Compound, Space group, Case, experiment, Functional, Result
CsLiGe2, Fd-3m, -, -, r²SCAN, calculated density 3.78 g/cm3; decomposition energy (negative if stable) 8 meV atom⁻¹; cohesive energy of the solid 2.82 eV per atom
TeO₂F, #44, -, -, r²SCAN, calculated density 4.96 g/cm3; cohesive energy of the solid 3.53 eV per atom
Sr2As, P21/c, -, -, r2SCAN+rVV10, calculated density 3.82 g/cm3; cohesive energy of the solid 3.43 eV per atom
TiAgAu₂P₅, #12, -, -, r2SCAN+rVV10, calculated density 7.60 g/cm3; decomposition energy (negative if stable) 165 meV atom⁻¹; cohesive energy of the solid 3.94 eV per atom; density of states at the Fermi level 0.19 per eV per atom
CdZnSnBiSbTe, #156, -, -, r2SCAN+rVV10, calculated density 6.29 g/cm3; decomposition energy (negative if stable) 59 meV atom⁻¹; cohesive energy of the solid 2.53 eV per atom; density of states at the Fermi level 0.06 per eV per atom
antiperovskite Sr3SnO, Pm-3m, -, density 4.78 g/cm³ (perovskite type), r2SCAN+rVV10, calculated density 4.92 g/cm3; decomposition energy (negative if stable) -65 meV atom⁻¹; cohesive energy of the solid 4.17 eV per atom; density of states at the Fermi level 0.00 per eV per atom
Cs₄SiBr₃, #111, -, -, r²SCAN, calculated density 3.51 g/cm3; decomposition energy (negative if stable) 72 meV atom⁻¹; cohesive energy of the solid 2.91 eV per atom
Y₂Sc₃Ni₃, #99, -, -, r²SCAN, calculated density 5.15 g/cm3; decomposition energy (negative if stable) 67 meV atom⁻¹; cohesive energy of the solid 4.57 eV per atom; density of states at the Fermi level 0.79 per eV per atom
Ag₃Sn₆As, #11, -, -, r²SCAN, calculated density 6.50 g/cm3; decomposition energy (negative if stable) 51 meV atom⁻¹; cohesive energy of the solid 3.07 eV per atom; density of states at the Fermi level 0.14 per eV per atom
Ti₂Mn₃Sb, #164, -, -, revTPSS, calculated density 7.82 g/cm3; density of states at the Fermi level 0.44 per eV per atom
Hf₂Ag₃B₃, #63, -, -, r²SCAN, calculated density 11.07 g/cm3; decomposition energy (negative if stable) 19 meV atom⁻¹; cohesive energy of the solid 5.58 eV per atom; density of states at the Fermi level 0.18 per eV per atom
YMn₂B₂, #139, -, -, r²SCAN, calculated density 5.88 g/cm3; decomposition energy (negative if stable) 51 meV atom⁻¹; cohesive energy of the solid 4.98 eV per atom; density of states at the Fermi level 0.42 per eV per atom
Ti₂TaC₂, #164, -, -, GGA-PBEsol, calculated density 8.25 g/cm3; decomposition energy (negative if stable) 58 meV atom⁻¹; density of states at the Fermi level 0.69 per eV per atom
SbS₂F₆, #14, -, -, r2SCAN+rVV10, calculated density 3.70 g/cm3; decomposition energy (negative if stable) 5 meV atom⁻¹; cohesive energy of the solid 3.47 eV per atom
Bi₂SiS₅, #2, -, -, r2SCAN+rVV10, calculated density 5.22 g/cm3; decomposition energy (negative if stable) 25 meV atom⁻¹; cohesive energy of the solid 3.70 eV per atom
SrMgPF, #129, -, -, r²SCAN, calculated density 3.39 g/cm3; decomposition energy (negative if stable) 22 meV atom⁻¹; cohesive energy of the solid 4.23 eV per atom
SrSc₂SiO₆, #15, -, -, r²SCAN, calculated density 3.89 g/cm3; decomposition energy (negative if stable) 112 meV atom⁻¹; cohesive energy of the solid 6.61 eV per atom
niccolite (NiAs), -, no spin, "NiAs (nickeline, P63/mmc): density 7.78 g/cm³ (specific gravity)", r2SCAN+rVV10, calculated density 7.95 g/cm3; cohesive energy of the solid 4.30 eV per atom; density of states at the Fermi level 0.456 per eV per atom
Ag₂GaAlTe₄, #82, -, -, r²SCAN, calculated density 5.56 g/cm3; decomposition energy (negative if stable) 1 meV atom⁻¹; cohesive energy of the solid 3.04 eV per atom
FeCl₂F, #71, -, -, r2SCAN+U+rVV10, calculated density 2.91 g/cm3; decomposition energy (negative if stable) 114 meV atom⁻¹
VSb₃S₆, #11, -, -, r2SCAN+rVV10, calculated density 4.33 g/cm3; decomposition energy (negative if stable) 24 meV atom⁻¹; cohesive energy of the solid 3.71 eV per atom
Zn₃In₂N₄, #166, -, -, r²SCAN, calculated density 6.26 g/cm3; cohesive energy of the solid 3.17 eV per atom; density of states at the Fermi level 0.085 per eV per atom
α-TeO₂, -, -, "density 5.99 g/cm³ (paratellurite, 298 K)", r2SCAN+D4, calculated density 6.00 g/cm3
NaAg₃Hf₂O₆, #182, -, -, r²SCAN, calculated density 7.58 g/cm3; cohesive energy of the solid 5.49 eV per atom